Calculated properties

Calculations on an ordered monolayer of the silanetriol C11H26O3Si (O-H* + R-Si(OH)3 → O-Si(OH)2R* + H2O, R = undecyl) on 4H-SiC(0001):OH, with a 1:1 ratio of OH to top-layer Si atoms with optB88-vdW on rev-vdW-DF2 geometries (remark: this kind of calculation missed its lab check; on the hexagonally stacked one of this polytype's two terraces; the silanes aren't cross-linked) yield a surface density that minimises the energy per adsorbed molecule (3.49, 4.07 and 4.88 compared) of 4.07 molecules/nm².